Computed values

At the HSE06 hybrid DFT level, a neutral C interstitial in MgY8S4 (space group C2/m) (26-atom cell, from the pure elements) (remark: doubtful: it includes the strain energy of another functional's geometry) shows a defect formation energy of -0.9 eV.

According to HSE06 hybrid DFT, a neutral palladium vacancy defect (Vac_{Pd}) in PdAu3Ag5Sn3 (space group #156) (48-atom cell, from the pure elements) (remark: doubtful: it includes the strain energy of another functional's geometry) has a defect formation energy of 1.3 eV.

At the HSE06 hybrid DFT level, a neutral Ag vacancy (site 6 of 6) in Pt5Ag6 (space group Cm) (33-atom cell, Ag-rich) (remark: doubtful: it includes the strain energy of another functional's geometry) shows a defect formation energy of 0.8 eV.

According to PET-OMat-S (machine-learned potential), a neutral scandium vacancy defect (Vac_{Sc}) in ScMnPt2 (space group #123) (32-atom cell, from the pure elements) has a defect formation energy of 3.0 eV.

At the PET-OMat-S (machine-learned potential) level, a neutral copper vacancy defect (Vac_{Cu}) in BaCu2GeS4 (space group #152) (24-atom cell, from the pure elements) shows a defect formation energy of 0.5 eV.

At the r2SCAN meta-GGA level, a neutral germanium vacancy defect (Vac_{Ge}) (4-fold site) in Sr2Ni4AlGe3 (space group #115) (30-atom cell, from the pure elements) shows a defect formation energy of 2.7 eV.

At the DFT (PBEsol) level, a neutral ruthenium-on-niobium antisite defect (Ru_{Nb}) in NbRuNiAl (space group #119) (32-atom cell, from the pure elements) shows a defect formation energy of 0.7 eV.

According to mBEEF, a neutral Na interstitial in CsNaPb2Br6 (space group R3) (30-atom cell, from the pure elements) (remark: doubtful: it includes the strain energy of another functional's geometry) has a defect formation energy of -0.4 eV.

At the DFT (PBEsol) level, a neutral bismuth-on-yttrium antisite defect (Bi_{Y}) (site 1 of 2) in Y8Sn5Bi (space group #82) (28-atom cell, from the pure elements) shows a defect formation energy of 1.7 eV.

According to DFT (PBEsol), a neutral germanium vacancy defect (Vac_{Ge}) in Sn2GeSi (space group #164) (32-atom cell, from the pure elements) has a defect formation energy of -0.2 eV.

According to PET-OMAD-S (machine-learned potential), a neutral lanthanum vacancy defect (Vac_{La}) in SrLa2Rh9 (space group #166) (36-atom cell, from the pure elements) has a defect formation energy of 4.8 eV.

According to HSE06 hybrid DFT, the neutral helium interstitial (He_{i}) in Fr2NbSeBr5 (space group #107) (36-atom cell, from the pure elements) (remark: doubtful: it includes the strain energy of another functional's geometry) has a defect formation energy of 0.2 eV.

According to HSE06 hybrid DFT, a neutral Ga-on-In antisite (site 3 of 3) in In3Ga4AsSb6 (space group P1) (28-atom cell, from the pure elements) (remark: doubtful: it includes the strain energy of another functional's geometry) has a defect formation energy of -0.1 eV.

At the vdW-DF-C09 level, a neutral nickel vacancy defect (Va_{Ni}) in V2NiAu (space group #123) (32-atom cell, from the pure elements) (remark: doubtful: it includes the strain energy of another functional's geometry) shows a defect formation energy of 2.3 eV.

According to MACE-MPA-0 (machine-learned potential), a neutral barium vacancy defect (Vac_{Ba}) (6-fold site) in Ba4BiI5 (space group #71) (30-atom cell, from the pure elements) has a defect formation energy of 2.9 eV.

At the WC level, a neutral calcium vacancy defect (Vac_{Ca}) in Ca3La5Se8 (space group #166) (32-atom cell, from the pure elements) (remark: doubtful: it includes the strain energy of another functional's geometry) shows a defect formation energy of 2.4 eV.

According to r2SCAN meta-GGA, a neutral indium self-interstitial (In_{i}) in In3PAs2 (space group #8) (36-atom cell, from the pure elements) (remark: doubtful) has a defect formation energy of 2.3 eV.

According to PET-OMat-S (machine-learned potential), a neutral Zn vacancy (6-fold site) in MgCu6Zn6 (space group P6/mmm) (39-atom cell, from the pure elements) has a defect formation energy of 1.1 eV.

According to HSE06 hybrid DFT, a neutral Hf interstitial in HfIn2 (space group P4/mmm) (24-atom cell, Hf-rich) (remark: doubtful: it includes the strain energy of another functional's geometry) has a defect formation energy of 0.5 eV.

At the HSE06 hybrid DFT level, a neutral gold-on-silver antisite defect (Au_{Ag}) in La3Au2Ag3 (space group #189) (24-atom cell, from the pure elements) (remark: doubtful: it includes the strain energy of another functional's geometry) shows a defect formation energy of -0.8 eV.

According to HSE06 hybrid DFT, a neutral aluminum-on-arsenic antisite defect (Al_{As}) (next to 1 Al and 3 B) in GaAl2BAs4 (space group #160) (32-atom cell, from the pure elements) (remark: doubtful: it includes the strain energy of another functional's geometry) has a defect formation energy of 2.0 eV.

According to DFT (PBEsol), a neutral copper vacancy defect (Vac_{Cu}) in NiCu (space group #194) (36-atom cell, Cu-rich) has a defect formation energy of 1.4 eV.

According to r2SCAN meta-GGA, a neutral tin vacancy defect (Vac_{Sn}) in Ca2La3Sn3 (space group #193) (32-atom cell, from the pure elements) has a defect formation energy of 3.1 eV.

According to SevenNet-l3i5 (machine-learned potential), a neutral zinc-on-silver antisite defect (Zn_{Ag}) (site 2 of 3) in La2Ag4ZnGa3 (space group #115) (30-atom cell, from the pure elements) has a defect formation energy of -0.2 eV.

At the r2SCAN meta-GGA level, a neutral calcium vacancy defect (Vac_{Ca}) in Ca3AuAl3Ge2 (space group #157) (27-atom cell, from the pure elements) shows a defect formation energy of 2.9 eV.

At the r2SCAN meta-GGA level, a neutral gallium vacancy defect (Vac_{Ga}) in In2GaTe2Se (space group #107) (30-atom cell, from the pure elements) shows a defect formation energy of -0.1 eV.

According to BLYP, a neutral selenium vacancy defect (Vac_{Se}) (next to 4 Zn) in HgZn3S3Se (space group #160) (48-atom cell, from the pure elements) (remark: doubtful: it includes the strain energy of another functional's geometry) has a defect formation energy of 3.3 eV.

At the r2SCAN meta-GGA level, the neutral boron interstitial (B_{i}) in Zr3N2 (space group #167) (30-atom cell, N-rich) shows a defect formation energy of -0.6 eV.

At the PBEsol+D3(BJ) level, a neutral antimony-on-indium antisite defect (Sb_{In}) (site 3 of 6) in In2AsSb (space group #6) (24-atom cell, from the pure elements) (remark: doubtful: it includes the strain energy of another functional's geometry) shows a defect formation energy of 1.5 eV.

At the vdW-DF2 level, a neutral niobium vacancy defect (Vac_{Nb}) in Bi3NbO7 (space group #20) (44-atom cell, from the pure elements) (remark: doubtful: it includes the strain energy of another functional's geometry) shows a defect formation energy of 16.1 eV.

At the PET-MAD-S 1.6 (machine-learned potential) level, a neutral Ru vacancy in SrRuZnP (space group P4/nmm) (32-atom cell, from the pure elements) shows a defect formation energy of 1.9 eV.

At the r2SCAN+SOC level, a neutral C interstitial in Zr4AuSnC2 (space group P-6m2) (32-atom cell, from the pure elements) shows a defect formation energy of 0.9 eV.